Simulation summary

[hybrid DFT (HSE06)] PdVSe4 (Cm): calculated 1L band gap = 0.50 eV
[hybrid DFT (HSE06)] CaEuI4 (P2/m): calculated 1L band gap = 3.29 eV
[hybrid DFT (HSE06)] MgIn2S4 (P-1): calculated 1L band gap = 2.95 eV
[hybrid DFT (HSE06)] Lu2CI2 (P-3m1): calculated 1L band gap = 1.13 eV
[hybrid DFT (HSE06)] Ca2CdBr6 (C2/m): calculated 1L band gap = 4.93 eV
[hybrid DFT (HSE06)] PtSe2Cl2 (C2/m): calculated 1L band gap = 1.56 eV
[hybrid DFT (HSE06)] Cd2GeCl6 (P-31m): calculated 1L band gap = 4.63 eV
[hybrid DFT (HSE06)] NaSbAt4 (C2/m): calculated 1L band gap = 1.97 eV